| Formula | Space group | Case | observed | Theory | Remark | Result |
|---|---|---|---|---|---|---|
| PtCo3Ge2Si2 | Pm | at 3 GPa | - | r²SCAN | - | lattice constant a 5.272 Å; b 3.248 Å; c 5.995 Å; D_calc 9.272 g/cc; average nearest-neighbour interatomic distance 2.310 Å; minimum first-shell distance around Pt 2.420 Å |
| Sr2TiMoTe6 | P-3m1 | - | - | MACE-MPA-0 (machine-learned potential) | doubtful: it relaxed to a cell whose proportions differ from the given one's by over 8% | formation energy -0.8 eV atom⁻¹ |
| GeSi2N4 | Pm, No. 6 | under uniaxial strain of -3% in the [001] direction, other dimensions fixed | - | HSE06@PBE | - | theoretical minimum vertical band gap 5.463 eV |
| YPt2InP | P4/nmm, No. 129 | - | - | GGA-PBEsol | - | formation energy -0.8 eV atom⁻¹ |
| MnCoPd2 | Pmmm, No. 47 | under uniaxial strain of +1% in the [001] direction, other dimensions fixed | - | AM05 | - | net spin moment 1.6 Bohr magnetons per atom |
| Li2NbVO6 | R3, No. 146 | with the lattice vectors of Li2NbBiO6 | - | r²SCAN | - | theoretical minimum vertical band gap 3.151 eV |
| Mo2SeTe3 | P3m1, No. 156 | under uniaxial strain of +2% in the [11-20] direction | - | PBE+D3(BJ) | - | strain energy 3.626 meV atom⁻¹; stress along the uniaxial loading direction (positive for tension) 2.476 GPa |
| NbRu2Co | P4/mmm, No. 123 | - | - | GGA-PBEsol | - | lowest optical phonon frequency at Γ (imaginary shown as negative) 144.5 1/cm |
| wurtzite AlP | P6_3mc, No. 186 | - | AlP (sphalerite, F-43m): band gap 2.5 eV (298 K) | r2SCAN0 | - | theoretical energy gap 3.6 eV |
| In2Te5 | I4/m, No. 87 | - | - | GGA-PBEsol | - | bulk modulus 20 GPa |
| MnCoOS | Cm, No. 8 | under uniaxial strain of -1% in the [010] direction | - | GGA-PBE | - | longest Mn bond length in the first coordination shell 2.091 Å; avg. transverse strain εT 0.265 % |
| RbSrLaTeO6 | F-43m, No. 216 | (111) in-plane biaxial strain of -0.8% | - | HSE06@PBE | doubtful: the cells may differ in a second way, such as a distortion that only some of them made, so their differences needn't come from the stated change | theoretical energy gap 4.7 eV |